DFT results

Calculations on YPdAl2(010) surface (Cmcm, No. 63) with RPBE (remark: on (010), with the saddle 0.48 eV below the gas) yield a RPBE activation energy for N2 dissociation from the gas phase of 0.00 eV.
With RPBE, we obtain for ThTcSi(101) surface (Pnma, No. 62) (remark: on (101), nearest to Tc) a RPBE activation energy for N2 dissociation from the gas phase of 0.02 eV, a RPBE activation energy for N2* dissociation of 0.91 eV, a N2 dissociation TS energy (RPBE) of 0.02 eV and a final-state energy E_FS for N2 dissociation (adjacent fragments, RPBE) of -0.98 eV.
Calculations on Ru3Ir5P4(100) surface (P-43m, No. 215) with RPBE yield a RPBE activation energy for N2 dissociation from the gas phase of 1.13 eV, a RPBE activation energy for N2* dissociation of 1.68 eV, a N2 dissociation TS energy (RPBE) of 1.13 eV, a DFT-RPBE adsorption energy E_ad of molecularly adsorbed N2 of -0.55 eV and a final-state energy E_FS for N2 dissociation (adjacent fragments, RPBE) of 0.96 eV.
With RPBE, we obtain for MgCu2-type SmRu2(111) surface (remark: on (111), nearest to Ru and Sm) a RPBE activation energy for N2 dissociation from the gas phase of 0.24 eV.
With RPBE, we obtain for LaPdAl2(010) surface (Cmcm, No. 63) (remark: on (010), with the saddle 0.59 eV below the gas) a RPBE activation energy for N2 dissociation from the gas phase of 0.00 eV.
With RPBE, we obtain for Ho2RuPt(102) surface (P4/mmm, No. 123) a RPBE activation energy for N2 dissociation from the gas phase of 0.15 eV, a RPBE activation energy for N2* dissociation of 1.00 eV, a N2 dissociation TS energy (RPBE) of -0.01 eV, a DFT-RPBE adsorption energy E_ad of molecularly adsorbed N2 of -1.01 eV and a final-state energy E_FS for N2 dissociation (adjacent fragments, RPBE) of -1.74 eV.
Calculations on TiAuAl2(111) surface (P4/mmm, No. 123) with RPBE (remark: on (111), nearest to Al and Ti) yield a RPBE activation energy for N2 dissociation from the gas phase of 1.07 eV, a RPBE activation energy for N2* dissociation of 1.53 eV and a N2 dissociation TS energy (RPBE) of 1.07 eV.
With RPBE, we obtain for the (010) surface of Ca2Rh5B4 (Fmmm) a RPBE activation energy for N2 dissociation from the gas phase of 1.54 eV, a RPBE activation energy for N2* dissociation of 2.40 eV, a N2 dissociation TS energy (RPBE) of 1.54 eV, a DFT-RPBE adsorption energy E_ad of molecularly adsorbed N2 of -0.86 eV and a final-state energy E_FS for N2 dissociation (adjacent fragments, RPBE) of 0.05 eV.
Calculations on the (10-10) surface of YNi4Cu (P-6m2) with RPBE (remark: on the YNi side of (10−10), nearest to Ni) yield a RPBE activation energy for N2 dissociation from the gas phase of 0.49 eV, a RPBE activation energy for N2* dissociation of 1.48 eV, a N2 dissociation TS energy (RPBE) of 0.49 eV and a final-state energy E_FS for N2 dissociation (adjacent fragments, RPBE) of -0.67 eV.
With RPBE, we obtain for TiMoRu2As2(010) surface (P21/m, No. 11) (remark: on (010), nearest to Ti) a RPBE activation energy for N2 dissociation from the gas phase of 0.06 eV.
With RPBE, we obtain for ErZrRu2(001) surface (P4/mmm, No. 123) a RPBE activation energy for N2 dissociation from the gas phase of 0.83 eV, a RPBE activation energy for N2* dissociation of 1.38 eV, a N2 dissociation TS energy (RPBE) of 0.83 eV, a DFT-RPBE adsorption energy E_ad of molecularly adsorbed N2 of -0.55 eV and a final-state energy E_FS for N2 dissociation (adjacent fragments, RPBE) of -0.48 eV.
Calculations on the (210) surface of ZrPdP (Pnma) with RPBE (remark: on (210), nearest to P and Zr) yield a RPBE activation energy for N2 dissociation from the gas phase of 2.23 eV, a RPBE activation energy for N2* dissociation of 2.57 eV and a N2 dissociation TS energy (RPBE) of 2.23 eV.
Calculations on ScOsSi(11-21) surface (P-62m, No. 189) with RPBE (remark: on the ScSi side of (11−21), nearest to Os and Si) yield a RPBE activation energy for N2 dissociation from the gas phase of 0.44 eV, a RPBE activation energy for N2* dissociation of 0.85 eV and a N2 dissociation TS energy (RPBE) of 0.44 eV.
Calculations on ThOsSi(101) surface (Pnma, No. 62) with RPBE (remark: on (101), nearest to Si) yield a RPBE activation energy for N2 dissociation from the gas phase of 0.53 eV.
With RPBE, we obtain for NdNiSi(112) surface (I41md, No. 109) a RPBE activation energy for N2 dissociation from the gas phase of 1.10 eV, a RPBE activation energy for N2* dissociation of 1.62 eV, a N2 dissociation TS energy (RPBE) of 1.10 eV, a DFT-RPBE adsorption energy E_ad of molecularly adsorbed N2 of -0.51 eV and a final-state energy E_FS for N2 dissociation (adjacent fragments, RPBE) of -0.50 eV.
Calculations on the (010) surface plane of S phase (MgCuAl2) with RPBE (remark: on (010), nearest to Al) yield a RPBE activation energy for N2 dissociation from the gas phase of 1.38 eV, a RPBE activation energy for N2* dissociation of 1.45 eV, a N2 dissociation TS energy (RPBE) of 1.38 eV and a final-state energy E_FS for N2 dissociation (adjacent fragments, RPBE) of 0.68 eV.
Calculations on YMn2Si2(001) surface (I4/mmm, No. 139) with RPBE (remark: on the Y side of (001), nearest to Si) yield a RPBE activation energy for N2 dissociation from the gas phase of 0.48 eV, a RPBE activation energy for N2* dissociation of 0.76 eV, a N2 dissociation TS energy (RPBE) of 0.48 eV and a final-state energy E_FS for N2 dissociation (adjacent fragments, RPBE) of -0.04 eV.
Calculations on the (0001) surface of LiBa2P (P63/mmc) with RPBE yield a RPBE activation energy for N2 dissociation from the gas phase of 1.13 eV, a RPBE activation energy for N2* dissociation of 1.84 eV, a N2 dissociation TS energy (RPBE) of 1.13 eV, a DFT-RPBE adsorption energy E_ad of molecularly adsorbed N2 of -0.71 eV and a final-state energy E_FS for N2 dissociation (adjacent fragments, RPBE) of -0.73 eV.
Calculations on LaAuSi(112) surface (I41md, No. 109) with RPBE (remark: on the Si side of (112), nearest to Si) yield a RPBE activation energy for N2 dissociation from the gas phase of 1.01 eV and a RPBE activation energy for N2* dissociation of 0.55 eV.
Calculations on Ni2Ga2Si(01-12) surface (P-3m1, No. 164) with RPBE (remark: on (01−12), nearest to Si) yield a RPBE activation energy for N2 dissociation from the gas phase of 2.96 eV, a N2 dissociation TS energy (RPBE) of 2.96 eV and a final-state energy E_FS for N2 dissociation (adjacent fragments, RPBE) of 1.78 eV.
With RPBE, we obtain for Th2Ni7RhP(010) surface (Amm2, No. 38) a RPBE activation energy for N2 dissociation from the gas phase of 0.11 eV, a RPBE activation energy for N2* dissociation of 1.09 eV, a N2 dissociation TS energy (RPBE) of 0.11 eV, a DFT-RPBE adsorption energy E_ad of molecularly adsorbed N2 of -0.98 eV and a final-state energy E_FS for N2 dissociation (adjacent fragments, RPBE) of -0.89 eV.